First-principles data

We ran DFT-r2SCAN on AuCr deposited on a-Al$_2$O$_3$ (remark: a learned potential made the glass; this method failed a lab check: effective work function on HfO₂) and found that its metal gate effective work function is 4.56 eV.

We ran DFT-r2SCAN on W3Tc on amorphous HfO2 (remark: a learned potential made the glass; this method failed a lab check: effective work function on HfO₂) and found that its metal gate effective work function is 3.97 eV.